Calculated properties

Ti₂SiMoC₄ [C2/m] | optB88-vdW | D(E) averaged from about 0.2 eV below to about 0.2 eV above EF 0.320 states/eV per atom
lanthanum manganese ruthenium arsenide La₂MnRu₃As₄ [P-4m2] | r2SCAN | E_form -0.80 eV per atom
potassium cadmium zinc arsenide KCd₂Zn₂As₃ [R-3m] | r2SCAN-L | calculated electronic band gap 0.15 eV
AgHgInTe3 [Cc] | B1WC | calculated electronic band gap 0.53 eV
intermetallic Ta₄Mo₃ [I4/mmm] | r2SCAN | calculated electronic band gap 0.00 eV
Ga₆P₂AsSb₃ [P3m1] | LDA | E_form -0.18 eV per atom
CH₃Cl [P2₁/c], at a pressure of 2 GPa | rev-vdW-DF2 | calculated minimum direct band gap 5.147 eV
intermetallic V₂Pd₃Zn [P4/mmm] | PBEsol | calculated electronic band gap 0.00 eV
Mg3NbIr4 [I4/mmm] | r2SCAN | density 12.87 g cm⁻³ | nearest-neighbor distance averaged over all atoms 2.682 angstrom | lattice parameter a 6.225 angstrom | cell parameter along the c axis 12.45 angstrom
hafnium molybdenum nitride HfMoN₂ [P4/mmm], constrained to the TiMoN₂ lattice | LDA+SOC | D(E) averaged from about 0.2 eV below to about 0.2 eV above EF 0.535 states/eV per atom
intermetallic CoAl [P2₁3] | PBEsol | D(E) averaged from about 0.2 eV below to about 0.2 eV above EF 0.785 states/eV per atom
SbSeBr [P63mc] | DSH | calculated electronic band gap 1.59 eV; vs experiment: SbSeBr (SbSI type, Pnma): band gap = 1.84 eV